First-principles data

compound  case  method  remark  result
bare Si(100) in the p(2×2) buckled-dimer reconstruction  AsH3 adsorbed, 1.18 nm² periodic slab, gas held at 10 Pa  transition-state theory on HSE06-D3(BJ)//r2SCAN+rVV10  not checked against measurements  log10 of the equilibrium fractional coverage by the intact molecule at 250 °C, ignoring reactions -0.8
amorphous Ga-Zn oxide (Ga:Zn = 1:5)  H atom (neighbours Zn at 1.73 Å (which has 4 O), Zn at 1.80 Å (4 O); nearest O at 2.47 and 2.67 Å) at interstitial H (charge 0; as H on metal; nearest metals Zn at 1.7 Å, Zn at 1.8 Å, Zn at 3.0 Å, Zn at 3.2 Å and Zn at 3.3 Å)  r2SCAN  a learned potential made the glass; this form is never the stable one in HSE06  s-orbital spin population in the atom's PAW sphere 0.151 electrons
a free-standing (10-10) film of 6 cation layers cut from α (corundum, R-3c) Ga2O3  indexed on a 5.0 × 5.0 × 13.4 Å cell, bare  r2SCAN on r2SCAN+rVV10 geometries  not checked against measurements  surface formation energy (mean of both faces) 1.74 J m⁻²; energy relative to the bulk β (C2/m) phase 635.7 meV per cation; energy of the crystal that it was cut from relative to the bulk β (C2/m) phase 28.6 meV per cation; absolute vacuum-level difference between the two surfaces 0.00 eV
H-passivated Si(001)-2×1, except at the reaction site, with a single subsurface Ge atom just below that site  reaction Cl* + H* → HCl(g) (recombinative desorption) at neighbouring atoms of two dimers in one row (Si-Cl and Si-H), lateral cell area of 2.36 nm²  rev-vdW-DF2//r2SCAN+rVV10  not checked against measurements  reaction energy to the separated products 3.11 eV; pre-desorption reaction energy (to adsorbed products) 2.85 eV; desorption energy E_des (gaseous product) 0.25 eV